{"formula": "otherwise H-terminated Si(110)", "case": "band of the antisymmetric deformation of SiH3 bonded to Si (2 modes per cell) at the reacting site after the step Si2H6(g) → Si2H5* + H* (at two bonded surface atoms (bare Ge and bare Ge)), 1.3 nm² cell", "xc": "rev-vdW-DF2", "remark": "the product may have lower forms", "harmonic freq. (intensity-weighted avg.) [cm^-1]": 911}
{"formula": "β-Si₃N₄(0001) surface terminated with 6.0 NH₂ and 6.0 NH per nm²", "case": "band of the rock of NH2 bonded to Si (5 modes per cell) at the reacting site before the step N-H* + Hf(NEtMe)4 → N-Hf(NEtMe)3* + HNEtMe, 1.5 nm² cell", "xc": "r2SCAN+rVV10", "remark": "such values missed their lab check in r2SCAN+rVV10", "harmonic freq. (intensity-weighted avg.) [cm^-1]": 867, "ω_harm (D in place of H) [cm^-1]": 675}
{"formula": "4H-SiC", "sg": "P63mc", "case": "interstitial C, 4H polytype, charge 0, Cs symmetry, local vibrational mode: the highest of 4, mainly a stretch of C-C", "xc": "DFT (r2SCAN)", "remark": "the ground state's spin is unsure", "harmonic vibrational frequency [cm^-1]": 1471, "harmonic LVM frequency (defect carbon as ¹³C instead of ¹²C) [cm^-1]": 1444, "harmonic vibrational frequency with carbon-13 substituted for carbon-12 at a neighboring site 1.36 Å from the defect's carbon atom [cm^-1]": 1441}
{"formula": "gaseous NiHBr⁻", "case": "doublet, anion of: bromohydridonickel", "xc": "ωB97X-D3(BJ)", "harmonic vibrational frequency of mode 1 of 4 (ascending order) [cm^-1]": 246, "harmonic vibrational frequency of mode 2 of 4 (ascending order) [cm^-1]": 446, "harmonic vibrational frequency of mode 3 of 4 (ascending order) [cm^-1]": 448, "harmonic vibrational frequency of mode 4 of 4 (ascending order) [cm^-1]": 1716}
{"formula": "baddeleyite-type HfO₂", "case": "Nᵢ-Zr_Hf, charge -1, at a 3-fold site of O, C1 symmetry, local vibrational mode: the only one, mainly a stretch of O-N", "xc": "DFT (r2SCAN)", "remark": "its lab check passed, but had no case like this", "harmonic vibrational frequency [cm^-1]": 877, "harmonic vibrational frequency with the defect's ¹⁴N replaced by ¹⁵N [cm^-1]": 863, "harmonic wavenumber after ¹⁶O → ¹⁸O isotopic substitution of one oxygen atom 1.50 Å from the defect's nitrogen [cm^-1]": 854}
{"formula": "(101) surface of α-cristobalite SiO₂ with 4.9 Q³ silanols/nm²", "case": "band of the Zr-Cl stretch of Cl bonded to Zr (mixed with the skeletal bend at Hf bonded to five O; one mode per cell) at the reacting site after the step Hf-O-H* + ZrCl4 → Hf-O-ZrCl3* + HCl (earlier: HfCl4 binds at O-H and loses Cl as HCl, then H2O replaces the grafted group's Cl with OH, releasing HCl (three times)), 1.6 nm² cell", "xc": "DFT-PBEsol", "remark": "such values missed their lab check in r2SCAN+rVV10; the product may have lower forms; less sure, as it couples to atoms that were held", "harmonic frequency [cm^-1]": 300}
{"formula": "(11̄02)-oriented α-Al₂O₃ with a hydroxylated surface (4.1 terminal and 4.1 bridging OH sites/nm²)", "case": "band of the Al-O stretch of OH bonded to Al (mixed with the motion of the slab's own bonds; 5 modes per cell), 1.2 nm² cell", "xc": "rev-vdW-DF2", "remark": "such values missed their lab check in r2SCAN+rVV10", "harmonic freq. (intensity-weighted avg.) [cm^-1]": 656}
{"formula": "Ge(100)-(2×1), with one H on each dimer atom", "case": "band of the symmetric C-H stretch of CH3 bonded to N (the lower in wavenumber of 2 such; 2 modes per cell) at the reacting site after the step Ge-H* + Hf(NEtMe)4 → Ge-Hf(NEtMe)3* + HNEtMe, 1.3 nm² cell", "xc": "rev-vdW-DF2", "remark": "the product may have lower forms", "harmonic freq. (intensity-weighted avg.) [cm^-1]": 2834}
{"formula": "wurtzite ZnO", "sg": "P63mc", "case": "N on O's site next to interstitial H, charge 0, Cs symmetry, local vibrational mode: the highest of 3, mainly a stretch of N-H", "xc": "DFT (r2SCAN)", "harmonic vibrational frequency [cm^-1]": 3300, "harmonic frequency with the defect's H replaced by D [cm^-1]": 2412, "harmonic vibrational frequency with the defect's ¹⁴N replaced by ¹⁵N [cm^-1]": 3293}
{"formula": "Si₀.₅Ge₀.₅(100)-(2×1):H (one H bonded to each dimer atom)", "case": "band of the rock of CH3 bonded to N (the 2nd highest in wavenumber of 3 such; 3 modes per cell) at the reacting site after the step Si-H* + Hf(NMe2)4 → Si-Hf(NMe2)3* + HNMe2, 1.2 nm² cell", "xc": "r2SCAN+rVV10", "remark": "one random arrangement of the alloy; the product may have lower forms", "harmonic freq. (intensity-weighted avg.) [cm^-1]": 1148, "ω_harm (D in place of H) [cm^-1]": 923}
{"formula": "wurtzite AlN", "sg": "P63mc", "case": "interstitial H next to interstitial N, charge 0, C1 symmetry, local vibrational mode: the highest of 4, mainly a stretch of N-H", "xc": "DFT (r2SCAN)", "harmonic vibrational frequency [cm^-1]": 3291, "harmonic frequency with the defect's H replaced by D [cm^-1]": 2401, "harmonic vibrational frequency with the defect's ¹⁴N replaced by ¹⁵N [cm^-1]": 3285}
{"formula": "gaseous Al(O)H⁻", "case": "doublet, anion of: hydridooxoaluminium", "xc": "ωB97X-D3(BJ)", "harmonic vibrational frequency of mode 1 of 3 (ascending order) [cm^-1]": 561, "harmonic vibrational frequency of mode 2 of 3 (ascending order) [cm^-1]": 978, "harmonic vibrational frequency of mode 3 of 3 (ascending order) [cm^-1]": 1554}